First-principles data

With r²SCAN, we obtain for the O vacancy at the threading screw (c-type) dislocation in ZnO in P63mc (Burgers vector [0001], line along [0001], lowest core structure found, one defect per 10.4 Å of line) (remark: this method missed its lab check in Si) a defect–dislocation binding energy for q = +2, positive for attraction of 2.62 eV, a defect–dislocation binding energy for q = +1, positive for attraction of 2.43 eV and a defect–dislocation binding energy for q = 0, positive for attraction of 1.59 eV.